## the second transition state in the aqueous cleavage of the Si-O bond of SiH2(SiH3)-OH (a cluster model of silicon) by OH⁻, 3 further explicit waters, etchant at 1 mol/L, associative path; at this point: Si-O breaks
B3LYP-D4/C-PCM results
distance between the central Si and the leaving O: 2.429 Å
imaginary-mode frequency νi (magnitude): 127 1/cm

## elementary step Al(CH3)2ClI* → Al(CH3)2Cl* + I* on the Al/Cu-terminated θ-CuAl2(101) surface
rev-vdW-DF2 results
remark: this method missed its lab check
activation energy (Ea) relative to the adsorbed reactant state: 0.32 eV

## cubic boron nitride (F-43m), interstitial H at the perfect screw dislocation, 1/2⟨110⟩ Burgers vector, ⟨110⟩ line direction, most stable core configuration found, defect spacing 10.2 Å along the line
HSE06 on r2SCAN geometries results
remark: not checked against measurements
stable q (core site, EF − EV = Eg/2): 1 e
most stable charge state in the bulk with the Fermi level at mid-gap: 1 e
+1/0 charge-state transition energy at the dislocation core, referenced to the bulk valence band edge: 2.96 eV
0/-1 charge-state transition energy at the dislocation core, referenced to the bulk valence band edge: 3.37 eV
(+1/0) transition level above the bulk valence band maximum for the defect in bulk material: 3.92 eV
(0/-1) transition level above the bulk valence band maximum for the defect in bulk material: 3.99 eV

## β-Si3N4(0001), rearranged from the bare surface, with 3 O substituted for 2 N at 2.7 places per nm², reaction 2 N(surface) + 3 H2O(g) → 3 O(surface) + 2 NH3(g), 1.50 nm² supercell
RPBE//r2SCAN+rVV10 results
remark: not checked against measurements; a rebuilt layer, which a real surface needn't reach; its edge-sharing tetrahedra may be unusually reactive
mean differential reaction energy over the coverage step from 2.0 per nm² to this coverage: -5.14 eV

## H-covered Si(001)-(2×1) with unrebonded SB step edges, apart from the reacting sites, reaction BH2* + H* → BH* + H2(g) (elimination from an adsorbed fragment; the group's H leaves with the other site's H) at two neighbouring atoms of a step's edge (Si-BH2 and Si-H), 4.73 nm² supercell
RPBE//r2SCAN+rVV10 results
remark: not checked against measurements
reaction energy to infinitely separated products (best site among those sampled): 1.31 eV

## tetragonal (P42/nmc) ZrO2 with Sr on 6.25% of the cation sites and Ta on 12.5% of the cation sites, stress-free, one quasi-random Zr26Ta4Sr2O64 cell
r2SCAN+rVV10 results
remark: the tetragonal cell is distorted, and is tetragonal only on average; the atoms moved further after the cell was relaxed, which leaves some stress
mass per unit volume: 6.451 g/cm^3
effective phonon frequency of the polar modes: 234 1/cm

## (10-14) FeCl2 surface, reaction Fe* + en(g) → Fe(en)* (en = ethylenediamine) at a top Fe atom (originally bonded to 5 Cl), 1.50 nm² supercell
rev-vdW-DF2//r2SCAN+rVV10 results
remark: not checked against measurements; its electronic state is in doubt
reaction energy of the ligand's uptake: -1.66 eV

## cubic niobium mononitride (Fm-3m), under uniaxial strain perpendicular to (110), in-plane lattice parameters fixed
r2SCAN results
remark: not checked against measurements; in r2SCAN the structure is unstable, or nearly so, even before it's strained; earlier instabilities weren't tested
uniaxial-strain ideal strength σ_ideal at the first Cauchy stress maximum: 49.7 GPa
engineering tensile strain at peak stress: 39 %
ideal strength σ_max normalised to the longitudinal elastic modulus: 0.103